Relaxed structures from a DFT study of the step SiH2Cl* → SiH2* + Cl* (earlier: SiH2Cl2 dissociates at its bond to Cl) on bare Rh(111)

They can include metastable forms, forms that only their symmetry keeps from distorting, and reference structures, such as a clean host or a free molecule. Many lattices were held, and may come from another functional. Learned potentials proposed many of the starting structures, and made any amorphous part.

A slab (2 Cl, 2 H, 64 Rh and 1 Si atoms), relaxed in r2SCAN+rVV10 with the first 32 atoms held:
69
Lattice="10.7142 0 0 -5.3571 9.2788 0 0 0 20" pbc="T T F"
Rh 0 1.546 4.75
Rh 2.679 1.546 4.75
Rh 5.357 1.546 4.75
Rh 8.036 1.546 4.75
Rh -1.339 3.866 4.75
Rh 1.339 3.866 4.75
Rh 4.018 3.866 4.75
Rh 6.696 3.866 4.75
Rh -2.679 6.186 4.75
Rh 0 6.186 4.75
Rh 2.679 6.186 4.75
Rh 5.357 6.186 4.75
Rh -4.018 8.506 4.75
Rh -1.339 8.506 4.75
Rh 1.339 8.506 4.75
Rh 4.018 8.506 4.75
Rh 1.339 0.773 6.937
Rh 4.018 0.773 6.937
Rh 6.696 0.773 6.937
Rh 9.375 0.773 6.937
Rh 0 3.093 6.937
Rh 2.679 3.093 6.937
Rh 5.357 3.093 6.937
Rh 8.036 3.093 6.937
Rh -1.339 5.413 6.937
Rh 1.339 5.413 6.937
Rh 4.018 5.413 6.937
Rh 6.696 5.413 6.937
Rh -2.679 7.732 6.937
Rh 0 7.732 6.937
Rh 2.679 7.732 6.937
Rh 5.357 7.732 6.937
Rh -0.003 0.015 9.106
Rh 2.668 0.006 9.086
Rh 5.351 0.006 9.089
Rh 8.031 0.007 9.09
Rh 1.336 2.316 9.116
Rh 4.03 2.316 9.108
Rh 6.693 2.319 9.098
Rh 9.361 2.313 9.131
Rh 0.004 4.626 9.101
Rh 2.665 4.627 9.103
Rh 5.347 4.64 9.09
Rh 8.036 4.637 9.089
Rh -4.022 6.974 9.091
Rh -1.343 6.967 9.093
Rh 1.334 6.977 9.116
Rh 4.011 6.971 9.09
Rh -1.383 3.902 11.246
Rh 4.023 3.883 11.244
Rh 6.677 3.915 11.246
Rh -2.693 6.197 11.248
Rh -0.022 6.194 11.242
Rh 2.684 6.186 11.241
Rh 5.35 6.193 11.247
Rh -1.375 8.485 11.248
Rh 4.029 8.467 11.248
Rh 2.714 1.533 11.314
Rh 5.312 1.572 11.288
Rh 8.025 1.575 11.285
Rh 1.328 3.912 11.333
Rh -4.022 8.494 11.26
Rh 1.331 8.458 11.286
Rh -0.068 1.533 11.412
H -0.56 1.525 12.936
Cl 6.647 0.761 13.133
Si 1.406 1.774 13.147
Cl 1.326 3.828 13.852
H 1.447 1.067 14.45

A slab (2 Cl, 2 H, 64 Rh and 1 Si atoms), relaxed in rev-vdW-DF2 with the first 32 atoms held:
69
Lattice="10.7142 0 0 -5.3571 9.2788 0 0 0 20" pbc="T T F"
Rh 0 1.546 4.75
Rh 2.679 1.546 4.75
Rh 5.357 1.546 4.75
Rh 8.036 1.546 4.75
Rh -1.339 3.866 4.75
Rh 1.339 3.866 4.75
Rh 4.018 3.866 4.75
Rh 6.696 3.866 4.75
Rh -2.679 6.186 4.75
Rh 0 6.186 4.75
Rh 2.679 6.186 4.75
Rh 5.357 6.186 4.75
Rh -4.018 8.506 4.75
Rh -1.339 8.506 4.75
Rh 1.339 8.506 4.75
Rh 4.018 8.506 4.75
Rh 1.339 0.773 6.937
Rh 4.018 0.773 6.937
Rh 6.696 0.773 6.937
Rh 9.375 0.773 6.937
Rh 0 3.093 6.937
Rh 2.679 3.093 6.937
Rh 5.357 3.093 6.937
Rh 8.036 3.093 6.937
Rh -1.339 5.413 6.937
Rh 1.339 5.413 6.937
Rh 4.018 5.413 6.937
Rh 6.696 5.413 6.937
Rh -2.679 7.732 6.937
Rh 0 7.732 6.937
Rh 2.679 7.732 6.937
Rh 5.357 7.732 6.937
Rh -0.003 0.012 9.109
Rh 2.67 0.004 9.097
Rh 5.352 0.006 9.101
Rh 8.03 0.008 9.105
Rh 1.334 2.317 9.121
Rh 4.029 2.318 9.117
Rh 6.692 2.321 9.111
Rh 9.357 2.319 9.133
Rh -2.679 4.64 9.098
Rh 0.006 4.628 9.115
Rh 2.667 4.63 9.116
Rh 5.351 4.643 9.102
Rh -4.023 6.974 9.105
Rh -1.342 6.966 9.103
Rh 1.335 6.977 9.124
Rh 4.012 6.971 9.1
Rh 2.72 1.533 11.323
Rh 5.32 1.573 11.301
Rh 8.027 1.563 11.33
Rh -1.372 3.917 11.289
Rh 4.023 3.884 11.262
Rh 6.676 3.916 11.265
Rh -2.687 6.194 11.265
Rh -0.018 6.193 11.26
Rh 2.689 6.191 11.258
Rh 5.353 6.197 11.267
Rh -4.024 8.504 11.285
Rh -1.371 8.487 11.267
Rh 1.333 8.459 11.302
Rh 4.035 8.479 11.268
Rh -0.022 1.53 11.386
Rh 1.343 3.912 11.354
H -1.283 2.325 12.335
Cl 6.605 0.73 13.167
Si 1.403 1.682 13.178
Cl 1.373 3.765 13.876
H 1.405 0.977 14.5

A slab (2 Cl, 2 H, 64 Rh and 1 Si atoms), relaxed in PBEsol with the first 32 atoms held:
69
Lattice="10.7142 0 0 -5.3571 9.2788 0 0 0 20" pbc="T T F"
Rh 0 1.546 4.75
Rh 2.679 1.546 4.75
Rh 5.357 1.546 4.75
Rh 8.036 1.546 4.75
Rh -1.339 3.866 4.75
Rh 1.339 3.866 4.75
Rh 4.018 3.866 4.75
Rh 6.696 3.866 4.75
Rh -2.679 6.186 4.75
Rh 0 6.186 4.75
Rh 2.679 6.186 4.75
Rh 5.357 6.186 4.75
Rh -4.018 8.506 4.75
Rh -1.339 8.506 4.75
Rh 1.339 8.506 4.75
Rh 4.018 8.506 4.75
Rh 1.339 0.773 6.937
Rh 4.018 0.773 6.937
Rh 6.696 0.773 6.937
Rh 9.375 0.773 6.937
Rh 0 3.093 6.937
Rh 2.679 3.093 6.937
Rh 5.357 3.093 6.937
Rh 8.036 3.093 6.937
Rh -1.339 5.413 6.937
Rh 1.339 5.413 6.937
Rh 4.018 5.413 6.937
Rh 6.696 5.413 6.937
Rh -2.679 7.732 6.937
Rh 0 7.732 6.937
Rh 2.679 7.732 6.937
Rh 5.357 7.732 6.937
Rh -0.001 0.011 9.076
Rh 2.67 0.003 9.069
Rh 5.353 0.006 9.072
Rh 8.031 0.008 9.076
Rh 1.335 2.319 9.091
Rh 4.032 2.32 9.087
Rh 6.693 2.32 9.079
Rh 9.355 2.32 9.099
Rh 0.008 4.627 9.088
Rh 2.666 4.628 9.089
Rh 5.35 4.643 9.072
Rh 8.035 4.639 9.068
Rh -4.021 6.975 9.076
Rh -1.341 6.967 9.073
Rh 1.335 6.976 9.093
Rh 4.012 6.971 9.07
Rh 5.321 1.574 11.246
Rh -1.377 3.916 11.23
Rh 4.028 3.888 11.205
Rh 6.675 3.922 11.205
Rh -2.685 6.195 11.206
Rh -0.02 6.195 11.201
Rh 2.69 6.191 11.199
Rh 5.354 6.198 11.207
Rh -4.022 8.506 11.228
Rh -1.372 8.485 11.209
Rh 1.335 8.457 11.245
Rh 4.041 8.473 11.209
Rh -0.025 1.524 11.306
Rh 2.725 1.531 11.259
Rh 8.027 1.563 11.276
Rh 1.345 3.912 11.305
H -1.289 2.319 12.244
Cl 6.622 0.733 13.047
Si 1.39 1.724 13.083
Cl 1.356 3.798 13.768
H 1.393 1.04 14.418

A slab (2 Cl, 2 H, 64 Rh and 1 Si atoms), relaxed in r2SCAN+rVV10 with the first 32 atoms held:
69
Lattice="10.7142 0 0 -5.3571 9.2788 0 0 0 20" pbc="T T F"
Rh 0 1.546 4.75
Rh 2.679 1.546 4.75
Rh 5.357 1.546 4.75
Rh 8.036 1.546 4.75
Rh -1.339 3.866 4.75
Rh 1.339 3.866 4.75
Rh 4.018 3.866 4.75
Rh 6.696 3.866 4.75
Rh -2.679 6.186 4.75
Rh 0 6.186 4.75
Rh 2.679 6.186 4.75
Rh 5.357 6.186 4.75
Rh -4.018 8.506 4.75
Rh -1.339 8.506 4.75
Rh 1.339 8.506 4.75
Rh 4.018 8.506 4.75
Rh 1.339 0.773 6.937
Rh 4.018 0.773 6.937
Rh 6.696 0.773 6.937
Rh 9.375 0.773 6.937
Rh 0 3.093 6.937
Rh 2.679 3.093 6.937
Rh 5.357 3.093 6.937
Rh 8.036 3.093 6.937
Rh -1.339 5.413 6.937
Rh 1.339 5.413 6.937
Rh 4.018 5.413 6.937
Rh 6.696 5.413 6.937
Rh -2.679 7.732 6.937
Rh 0 7.732 6.937
Rh 2.679 7.732 6.937
Rh 5.357 7.732 6.937
Rh -0.002 0.009 9.101
Rh 2.668 0.004 9.079
Rh 5.357 0.005 9.085
Rh 8.037 0.004 9.094
Rh 1.336 2.321 9.105
Rh 4.026 2.337 9.145
Rh 6.693 2.319 9.096
Rh 9.364 2.309 9.138
Rh -0.008 4.629 9.076
Rh 2.674 4.633 9.096
Rh 5.347 4.643 9.09
Rh 8.037 4.633 9.094
Rh -1.338 6.966 9.091
Rh 1.356 6.968 9.146
Rh 4.013 6.967 9.093
Rh 6.679 6.963 9.122
Rh 6.723 3.89 11.244
Rh -2.668 6.192 11.249
Rh -1.372 8.485 11.245
Rh 2.727 1.502 11.309
Rh 5.321 1.564 11.284
Rh 8.028 1.585 11.326
Rh -1.361 3.911 11.253
Rh 1.306 3.93 11.305
Rh 4.026 3.853 11.291
Rh -0.019 6.189 11.25
Rh 2.639 6.213 11.295
Rh 5.404 6.211 11.282
Rh -4.003 8.489 11.251
Rh 1.313 8.473 11.292
Rh 4.04 8.496 11.268
Rh -0.015 1.535 11.358
H 9.465 0.774 12.318
Si 1.396 2.357 12.96
Cl 4.041 5.472 13.134
Cl 6.564 0.756 13.157
H 1.427 2.383 14.451

A slab (2 Cl, 2 H, 64 Rh and 1 Si atoms), relaxed in rev-vdW-DF2 with the first 32 atoms held:
69
Lattice="10.7142 0 0 -5.3571 9.2788 0 0 0 20" pbc="T T F"
Rh 0 1.546 4.75
Rh 2.679 1.546 4.75
Rh 5.357 1.546 4.75
Rh 8.036 1.546 4.75
Rh -1.339 3.866 4.75
Rh 1.339 3.866 4.75
Rh 4.018 3.866 4.75
Rh 6.696 3.866 4.75
Rh -2.679 6.186 4.75
Rh 0 6.186 4.75
Rh 2.679 6.186 4.75
Rh 5.357 6.186 4.75
Rh -4.018 8.506 4.75
Rh -1.339 8.506 4.75
Rh 1.339 8.506 4.75
Rh 4.018 8.506 4.75
Rh 1.339 0.773 6.937
Rh 4.018 0.773 6.937
Rh 6.696 0.773 6.937
Rh 9.375 0.773 6.937
Rh 0 3.093 6.937
Rh 2.679 3.093 6.937
Rh 5.357 3.093 6.937
Rh 8.036 3.093 6.937
Rh -1.339 5.413 6.937
Rh 1.339 5.413 6.937
Rh 4.018 5.413 6.937
Rh 6.696 5.413 6.937
Rh -2.679 7.732 6.937
Rh 0 7.732 6.937
Rh 2.679 7.732 6.937
Rh 5.357 7.732 6.937
Rh -0.002 0.008 9.113
Rh 2.668 0.005 9.093
Rh 5.356 0.004 9.097
Rh 8.034 0.004 9.109
Rh 1.336 2.321 9.116
Rh 6.693 2.319 9.108
Rh 9.365 2.311 9.146
Rh -0.008 4.632 9.092
Rh 2.673 4.635 9.11
Rh 5.347 4.643 9.103
Rh 8.036 4.635 9.102
Rh -1.34 6.965 9.1
Rh 4.013 6.966 9.106
Rh 6.68 6.962 9.131
Rh 4.024 2.334 9.152
Rh 1.353 6.967 9.151
Rh 2.724 1.504 11.324
Rh 5.323 1.562 11.298
Rh 8.027 1.583 11.34
Rh -1.36 3.909 11.273
Rh 1.307 3.928 11.32
Rh 4.023 3.852 11.306
Rh 6.72 3.888 11.26
Rh -2.671 6.191 11.266
Rh -0.021 6.188 11.268
Rh 2.642 6.212 11.31
Rh 5.401 6.209 11.3
Rh -4.002 8.491 11.271
Rh -1.369 8.486 11.265
Rh 1.313 8.473 11.306
Rh 4.037 8.496 11.285
Rh -0.018 1.535 11.367
H 9.47 0.772 12.358
Si 1.388 2.355 12.996
Cl 6.562 0.753 13.182
Cl 4.036 5.468 13.16
H 1.413 2.375 14.499

A slab (2 Cl, 2 H, 64 Rh and 1 Si atoms), relaxed in PBEsol with the first 32 atoms held:
69
Lattice="10.7142 0 0 -5.3571 9.2788 0 0 0 20" pbc="T T F"
Rh 0 1.546 4.75
Rh 2.679 1.546 4.75
Rh 5.357 1.546 4.75
Rh 8.036 1.546 4.75
Rh -1.339 3.866 4.75
Rh 1.339 3.866 4.75
Rh 4.018 3.866 4.75
Rh 6.696 3.866 4.75
Rh -2.679 6.186 4.75
Rh 0 6.186 4.75
Rh 2.679 6.186 4.75
Rh 5.357 6.186 4.75
Rh -4.018 8.506 4.75
Rh -1.339 8.506 4.75
Rh 1.339 8.506 4.75
Rh 4.018 8.506 4.75
Rh 1.339 0.773 6.937
Rh 4.018 0.773 6.937
Rh 6.696 0.773 6.937
Rh 9.375 0.773 6.937
Rh 0 3.093 6.937
Rh 2.679 3.093 6.937
Rh 5.357 3.093 6.937
Rh 8.036 3.093 6.937
Rh -1.339 5.413 6.937
Rh 1.339 5.413 6.937
Rh 4.018 5.413 6.937
Rh 6.696 5.413 6.937
Rh -2.679 7.732 6.937
Rh 0 7.732 6.937
Rh 2.679 7.732 6.937
Rh 5.357 7.732 6.937
Rh 0 0.007 9.082
Rh 2.668 0.001 9.064
Rh 5.357 0.004 9.07
Rh 8.034 0.003 9.08
Rh 1.337 2.322 9.082
Rh 4.027 2.337 9.118
Rh 6.694 2.319 9.078
Rh 9.363 2.311 9.113
Rh -0.009 4.631 9.062
Rh 2.676 4.633 9.079
Rh 5.347 4.643 9.075
Rh 8.036 4.634 9.072
Rh -1.339 6.966 9.071
Rh 1.355 6.967 9.116
Rh 4.013 6.965 9.074
Rh 6.68 6.962 9.097
Rh 5.324 1.563 11.244
Rh -1.361 3.91 11.214
Rh 6.726 3.888 11.205
Rh -2.668 6.19 11.207
Rh -0.021 6.188 11.208
Rh 5.403 6.209 11.244
Rh -3.999 8.486 11.213
Rh -1.37 8.483 11.209
Rh 4.043 8.495 11.227
Rh -0.018 1.532 11.294
Rh 2.732 1.498 11.258
Rh 8.031 1.581 11.286
Rh 1.305 3.93 11.257
Rh 4.023 3.851 11.256
Rh 2.642 6.211 11.251
Rh 1.314 8.469 11.251
H 9.463 0.776 12.27
Si 1.389 2.347 12.906
Cl 4.037 5.464 13.041
Cl 6.592 0.755 13.062
H 1.411 2.362 14.412
